With PBEsol+D3(BJ), we obtain for InGa2NAs2 in Imm2, no. 44 (remark: doubtful: it includes the strain energy of another functional's geometry) a formation energy of -0.1 eV atom⁻¹.
With MVS, we obtain for C10H24Cu2N4O8 in P-1 (at 2 GPa) (remark: not the ground state) a net spin moment of 0.0 Bohr magnetons per atom.